{"formula": "Si(100)-(2×1), with one OH and one H on each dimer, and every OH on the same side of the row", "case": "surface Si atom (bonded to O and 2 Si, and to Cl of the adsorbate; 1.5 Å below the adsorbate-free surface's top heavy atom) beside reacted GeCl4 (split into Cl3Ge (on Si) and Cl (on Si)), coverage 0.85 per nm²", "xc": "r2SCAN+rVV10", "remark": "the surface is metastable, as it has a lower form; includes a rearrangement of the slab; other products may be lower", "bond length Si-O [Å]": 1.65, "shortest bond length Si-Si [Å]": 2.32, "longest bond length Si-Si [Å]": 2.35, "bond length Si-Cl (to the adsorbate) [Å]": 2.08}